Titanium replacing silicon in zircon (ZrSiO4) (with the pure elements as reservoirs) was studied in r²SCAN with HSE06 band edges (remark: not checked against measurements), where its ΔH_f (E_F = E_VBM + E_g/2) equals 0.14 eV and its most stable charge state with the Fermi level at midgap equals 0.00 e.

Molybdenum at an interstitial site in argutite (GeO2) (with the pure elements as reservoirs) was studied in rev-vdW-DF2 with HSE06 band edges (remark: a lower state may be missing; an unsure finite-size correction; not checked against measurements), where its ΔH_f (E_F = E_VBM + E_g/2) equals 3.55 eV and its most stable charge state with the Fermi level at midgap equals 3 e.

Within DFT-HSE06, palladium replacing molybdenum in rhombohedral MoS2 (with the pure elements as reservoirs) (remark: a lower state may be missing; a hybrid suits this metal reservoir poorly; not checked against measurements) is found to have a ΔH_f (E_F = E_VBM + E_g/2) of 5.08 eV, a most stable charge state with the Fermi level at midgap of -1 e, a formation energy at the VBM for charge state -1 of 5.73 eV and a formation energy at the VBM for charge state -2 of 6.88 eV.

Beryllium replacing yttrium in trigonal YOF (with the pure elements as reservoirs) was studied in r²SCAN with HSE06 band edges (remark: not checked against measurements), where its ΔH_f (E_F = E_VBM + E_g/2) equals 5.34 eV and its most stable charge state with the Fermi level at midgap equals -1 e.

Within r²SCAN+rVV10 with HSE06 band edges, lead replacing aluminum in ordered Ga0.5Al0.5Sb (space group P-4m2, No. 115) (an ordered alloy, with the pure elements as reservoirs) (remark: not checked against measurements) is found to have a ΔH_f (E_F = E_VBM + E_g/2) of 1.18 eV and a most stable charge state with the Fermi level at midgap of 1 e.

Within rev-vdW-DF2 with HSE06 band edges, Ir on W's site in WO3 (space group P21/c) (with the pure elements as reservoirs) (remark: not checked against measurements) is found to have a ΔH_f (E_F = E_VBM + E_g/2) of 7.30 eV and a most stable charge state with the Fermi level at midgap of 0.00 e.

Within rev-vdW-DF2 with HSE06 band edges, beryllium replacing titanium in rhombohedral BaTiO3 (with the pure elements as reservoirs) (remark: not checked against measurements) is found to have a ΔH_f (E_F = E_VBM + E_g/2) of 4.92 eV and a most stable charge state with the Fermi level at midgap of -2 e.

Within r²SCAN with HSE06 band edges, vanadium replacing lithium in ferroelectric LiNbO3 (space group R3c, No. 161) (with the pure elements as reservoirs) (remark: not checked against measurements) is found to have a ΔH_f (E_F = E_VBM + E_g/2) of -2.43 eV and a most stable charge state with the Fermi level at midgap of 3 e.

Gd on Mg's site in MgZn7Se8 (space group F-43m) (an ordered alloy, with the pure elements as reservoirs) was studied in r²SCAN with HSE06 band edges (remark: the guest's 4f shell is frozen; not checked against measurements), where its ΔH_f (E_F = E_VBM + E_g/2) equals -0.66 eV and its most stable charge state with the Fermi level at midgap equals 1 e.

Be on Ti's site in tetragonal PbTiO3 (space group P4mm) (with the pure elements as reservoirs) was studied in rev-vdW-DF2 with HSE06 band edges (remark: not checked against measurements), where its ΔH_f (E_F = E_VBM + E_g/2) equals 3.65 eV and its most stable charge state with the Fermi level at midgap equals -2 e.

Within r²SCAN with HSE06 band edges, gadolinium replacing zinc in zinc-blende ZnSe (space group F-43m, No. 216) (with the pure elements as reservoirs) (remark: the guest's 4f shell is frozen; not checked against measurements) is found to have a ΔH_f (E_F = E_VBM + E_g/2) of -1.77 eV and a most stable charge state with the Fermi level at midgap of 1 e.

Interstitial K in cristobalite-like GeSe2 (space group I-42d) (with the pure elements as reservoirs) was studied in DFT-HSE06 (remark: a lower state may be missing; not checked against measurements), where its ΔH_f (E_F = E_VBM + E_g/2) equals -0.64 eV, its most stable charge state with the Fermi level at midgap equals 1 e and its formation energy at the VBM for charge state +1 equals -1.86 eV.

Within DFT-HSE06, Nb on As's site in monoclinic As2Se3 (space group P21/c) (on the 4e site with 3 Se neighbours at a mean 2.43 Å, with the pure elements as reservoirs) (remark: a hybrid suits this metal reservoir poorly; not checked against measurements) is found to have a ΔH_f (E_F = E_VBM + E_g/2) of -0.26 eV, a most stable charge state with the Fermi level at midgap of 0.00 e, a formation energy at the VBM for charge state +2 of -1.55 eV, a formation energy at the VBM for charge state +1 of -1.14 eV, a formation energy at the VBM for charge state 0 of -0.26 eV and a formation energy at the VBM for charge state -1 of 1.17 eV.

W on Sb's site in BiSbTe3 (space group P2/m) (an ordered alloy, with the pure elements as reservoirs) was studied in r²SCAN+rVV10 with HSE06 band edges (remark: an unsure finite-size correction; not checked against measurements), where its ΔH_f (E_F = E_VBM + E_g/2) equals 1.64 eV and its most stable charge state with the Fermi level at midgap equals 0.00 e.

Within r²SCAN with HSE06 band edges, boron replacing phosphorus in ordered In0.5Al0.5P (space group P-4m2, No. 115) (in the growth that favours it most, with chemical potentials relative to the elements of -0.25 eV for B and -0.76 eV for P) (remark: not checked against measurements) is found to have a ΔH_f (E_F = E_VBM + E_g/2) of 2.77 eV.

Within r²SCAN with HSE06 band edges, palladium at an interstitial site in Al7BN8 (space group Cm, No. 8) (an ordered alloy, with the pure elements as reservoirs) (remark: a lower state may be missing; not checked against measurements) is found to have a ΔH_f (E_F = E_VBM + E_g/2) of 3.27 eV and a most stable charge state with the Fermi level at midgap of 0.00 e.

Beryllium replacing aluminum in ordered Ga0.25Al0.75P (space group P-43m, No. 215) (an ordered alloy, with the pure elements as reservoirs) was studied in rev-vdW-DF2 with HSE06 band edges (remark: not checked against measurements), where its ΔH_f (E_F = E_VBM + E_g/2) equals 0.84 eV and its most stable charge state with the Fermi level at midgap equals -1 e.

Within rev-vdW-DF2 with HSE06 band edges, zirconium replacing carbon in Si2CN4 (space group Aea2, No. 41) (with the pure elements as reservoirs) (remark: not converged with the cell's size; not checked against measurements) is found to have a ΔH_f (E_F = E_VBM + E_g/2) of -0.23 eV and a most stable charge state with the Fermi level at midgap of 0.00 e.

Palladium replacing aluminum in ordered In0.125Al0.875N (space group Cm, No. 8) (an ordered alloy, on the 2a site with 4 N neighbours at a mean 1.91 Å, with the pure elements as reservoirs) was studied in DFT-HSE06 (remark: a hybrid suits this metal reservoir poorly; not checked against measurements), where its ΔH_f (E_F = E_VBM + E_g/2) equals 6.80 eV, its most stable charge state with the Fermi level at midgap equals -1 e, its formation energy at the VBM for charge state +1 equals 6.06 eV, its formation energy at the VBM for charge state 0 equals 6.95 eV, its formation energy at the VBM for charge state -1 equals 9.07 eV and its formation energy at the VBM for charge state -2 equals 12.21 eV.

Pd on Al's site in InAl3As4 (space group P-43m) (an ordered alloy, with the pure elements as reservoirs) was studied in rev-vdW-DF2 with HSE06 band edges (remark: not checked against measurements), where its ΔH_f (E_F = E_VBM + E_g/2) equals 2.25 eV and its most stable charge state with the Fermi level at midgap equals -1 e.

Within r²SCAN with HSE06 band edges, germanium replacing phosphorus in ordered In0.25Al0.75P (space group P-43m, No. 215) (an ordered alloy, with the pure elements as reservoirs) (remark: not checked against measurements) is found to have a ΔH_f (E_F = E_VBM + E_g/2) of 2.10 eV and a most stable charge state with the Fermi level at midgap of -1 e.

Tin replacing arsenic in luzonite-type Ga0.75Al0.25As (an ordered alloy, with the pure elements as reservoirs) was studied in rev-vdW-DF2 with HSE06 band edges (remark: not checked against measurements), where its ΔH_f (E_F = E_VBM + E_g/2) equals 1.73 eV and its most stable charge state with the Fermi level at midgap equals -1 e.

Interstitial Ta in Ga3AlP4 (space group P-43m) (an ordered alloy, with the pure elements as reservoirs) was studied in rev-vdW-DF2 with HSE06 band edges (remark: a lower state may be missing; not checked against measurements), where its ΔH_f (E_F = E_VBM + E_g/2) equals 4.08 eV and its most stable charge state with the Fermi level at midgap equals 1 e.

Ca on Ge's site in Ge4SeS3 (space group P-1) (an ordered alloy, on the 2i site with 3 S neighbours at a mean 2.44 Å, with the pure elements as reservoirs) was studied in rev-vdW-DF2 with HSE06 band edges (remark: not checked against measurements), where its ΔH_f (E_F = E_VBM + E_g/2) equals -3.21 eV and its most stable charge state with the Fermi level at midgap equals 0.00 e.

Within r²SCAN with HSE06 band edges, sodium at an interstitial site in bixbyite Dy2O3 (in the growth that favours it most, with chemical potentials relative to the elements of 0 eV for Na) (remark: a lower state may be missing; the guest's 4f shell is frozen; not checked against measurements) is found to have a ΔH_f (E_F = E_VBM + E_g/2) of 0.36 eV.

Ruthenium replacing bismuth in alpha-Bi2Te3 (with the pure elements as reservoirs) was studied in r²SCAN+rVV10 with HSE06 band edges (remark: not checked against measurements), where its ΔH_f (E_F = E_VBM + E_g/2) equals 1.40 eV and its most stable charge state with the Fermi level at midgap equals -1 e.

Within r²SCAN with HSE06 band edges, bismuth replacing indium in hexagonal InN (with the pure elements as reservoirs) (remark: an unsure finite-size correction; not checked against measurements) is found to have a ΔH_f (E_F = E_VBM + E_g/2) of 0.72 eV and a most stable charge state with the Fermi level at midgap of 2 e.

Within rev-vdW-DF2 with HSE06 band edges, beryllium replacing zirconium in ordered Hf0.5Zr0.5O2 (space group Cmmm, No. 65) (with the pure elements as reservoirs) (remark: not checked against measurements) is found to have a ΔH_f (E_F = E_VBM + E_g/2) of 5.23 eV and a most stable charge state with the Fermi level at midgap of -2 e.